DFT results

When BaRuIrAs$_{2}$ [I$\bar{4}$m2, No. 119] is calculated with PBEsol, the ΔH$_{f}$ is -0.70 eV/atom.
When HfSnGe$_{2}$O$_{8}$ [Cmm2, No. 35] is calculated with r2SCAN, the ΔH$_{f}$ is -2.25 eV/atom.
When Sn$_{7}$Ge$_{4}$Si [P3m1, No. 156] is calculated with OFR2 (remark: doubtful: it includes the strain energy of another functional's geometry), the ΔH$_{f}$ is 0.09 eV/atom.
When SrAg$_{2}$GaGe [Imm2, No. 44] is calculated with PET-OMat-S (machine-learned potential), the ΔH$_{f}$ is -0.33 eV/atom.
When MgRuO$_{4}$ [Pnc2, No. 30] is calculated with revTPSS (remark: doubtful: it includes the strain energy of another functional's geometry), the ΔH$_{f}$ is -1.37 eV/atom.
We ran PBEsol on Zr$_{6}$CdGa [Pm$\bar{3}$, No. 200] and found that its ΔH$_{f}$ is -0.24 eV/atom.
We ran HSE06 on Pt$_{3}$In [Cmmm, No. 65] and found that its ΔH$_{f}$ is -0.43 eV/atom.
We ran r2SCAN on CdHg$_{2}$In$_{3}$Sb$_{3}$S$_{3}$ [Cm, No. 8] and found that its ΔH$_{f}$ is -0.32 eV/atom.